Simulation summary

compound; case; functional; remark; excess normal force per unit width per face along the 5.22 Å cell edge (positive in tension) [N/m]; excess stress per surface transverse to the 5.22 Å cell edge (positive values tensile) [N/m]; magnitude of the excess shear stress per face along the 5.22 Å cell edge [N/m]
Pca2_1 HfO2 (011) slab in vacuum (12 cation layers); polar axis c, bare; r2SCAN+rVV10; "not checked against measurements; includes the effect of the field from its faces' net charge; it may have no barrier to the lower form; only metastable"; -2.31; 2.36; 0.63